Simulation summary

- bare (111) face of Pt, one impact of a neutral 14.3 eV Xe atom, incident angle 45° (0° = normal), undeflected path 1.40 Å from one Pt and 1.12 Å from a second, both in the top layer, sample at 0 K, depths referenced to the topmost host atom, negative outward: r2SCAN molecular dynamics (remark: one trajectory, not a mean) depth of the projectile (at 1.3 fs) -4.30 Å, depth of the projectile (at 16.5 fs) -3.80 Å, depth of the projectile (at 30.6 fs) -3.34 Å, depth of the projectile (at 44.8 fs) -2.88 Å, depth of the projectile (at 59 fs) -2.42 Å, depth of the projectile (at 73.7 fs) -1.98 Å
- (100)-oriented Si slab with a 2×1 reconstruction and every dimer atom singly terminated by F, one impact of a neutral 25 eV Ar atom, incident along the normal, on a line that passes 1.28 Å from F 1.5 Å above the top and 1.26 Å from Si at the top, slab at 0 K, depths below the host's highest atom, negative above it: r2SCAN molecular dynamics (remark: one trajectory, not a mean) depth of the projectile (at 1.2 fs) -4.49 Å, depth of the projectile (at 7.1 fs) -3.84 Å, depth of the projectile (at 13.1 fs) -3.19 Å, depth of the projectile (at 19.3 fs) -2.55 Å, depth of the projectile (at 20.6 fs) -2.42 Å, depth of the projectile (at 26.2 fs) -1.92 Å